First-principles data

1. SrBiO2(NO3) (Cm): DFT (r2SCAN) strongest IR peak position 312 cm⁻¹, intensity of the strongest IR band 1274 km/mol, sum of infrared (IR) band intensities 5023 km/mol, frequency of the highest polar LO mode 1490 cm⁻¹